Computed values

harmonic transition-state theory on RPBE//rev-vdW-DF2 predicts that the reaction Ru(EtCp)(dmpd)* + O* → Ru(CH3C(CH)CHC(CH2)CH3)(EtCp)* + OH* on Ru(0001) precovered with 7.5 O per nm² (1.59 nm² cell, dmpd: 2,4-dimethylpentadienyl) (remark: may be too fast, as any rise to the separated fragments isn't counted) has a log10 of the forward rate constant in s⁻¹ at 200 °C, per site at unit coverages of 3.6, a log10 of the forward rate constant in s⁻¹ at 300 °C, per site at unit coverages of 5.3 and a log10 of the forward rate constant in s⁻¹ at 400 °C, per site at unit coverages of 6.5.
harmonic transition-state theory on r2SCAN+rVV10//rev-vdW-DF2 predicts that the reaction SiHF3* → SiF3* + H* on Mo(321) (remark: the same calculation in rev-vdW-DF2 missed its lab check on barriers; the path may rise further; it probably has a faster way to split; only an estimate, as no saddle converged) has a 200 °C forward rate constant, log10(k/s⁻¹) of 10.7, a 300 °C forward rate constant, log10(k/s⁻¹) of 11.0, a 400 °C forward rate constant, log10(k/s⁻¹) of 11.1, a base-10 logarithm of the per-site reverse rate constant in s⁻¹ at 300 °C and unit coverages of -6.0 and a log10 of the reactive uptake coefficient per gas-surface collision at T = 300 °C of -0.3.